Crystal	Space group	System	Theory	Cubic anharmonic force as a percentage of the harmonic force at classical thermal displacements	Four-phonon percentage of the total scattering rate of heat-carrying phonons	Percentage of lattice thermal conductivity from wave-like tunnelling
M-LiTa₃O₈	-	at 300 K	r2SCAN	14	9	15
rhombohedral La₃YS₆	R-3	at 300 K	r²SCAN+rVV10	18	5	6
trigonal Ac₂O₃	P-3m1	at 300 K	r2SCAN	15	17	5
rhombohedral CsLuSe₂	R-3m	at 300 K	r²SCAN+rVV10	21	12	2